HCOOH on EtCp-precovered Ru(10-15) (1.8 EtCp/nm²), supercell area of 1.69 nm² | RPBE//rev-vdW-DF2 (remark: the same calculation in rev-vdW-DF2 missed its lab check on clean surfaces; an adsorbed state may be short-lived; the clean surface's cell may differ in width) | change in adsorption energy relative to the clean surface (positive = weaker binding): 0.17 eV
Ir(C2H4)2(acac) adsorbate on Ir(111) in the presence of 15.5 pre-adsorbed Zn atoms per nm², 1.61 nm² cell, acac: acetylacetonate | r2SCAN+rVV10//rev-vdW-DF2 (remark: the same calculation in rev-vdW-DF2 missed its lab check on clean surfaces; it may split as it lands; it binds differently on the clean surface) | change in adsorption energy relative to the clean surface (positive = weaker binding): 2.02 eV
H2O adsorbed on the Mo(321) surface precovered with 1.2 × 10^14 C6H6/cm², supercell area of 1.67 nm² | r2SCAN+rVV10//rev-vdW-DF2 (remark: the same calculation in rev-vdW-DF2 missed its lab check on clean surfaces; the clean surface's cell may differ in width) | change in adsorption energy relative to the clean surface (positive = weaker binding): 0.01 eV
MeCp-precovered Rh(111) (1.9 ligands/nm²) with adsorbed CH3CH2O, supercell area of 1.57 nm² | r2SCAN+rVV10//rev-vdW-DF2 (remark: the same calculation in rev-vdW-DF2 missed its lab check on clean surfaces; the slab's lower magnetic state isn't used; the clean surface's cell may differ in width) | change in adsorption energy relative to the clean surface (positive = weaker binding): 0.19 eV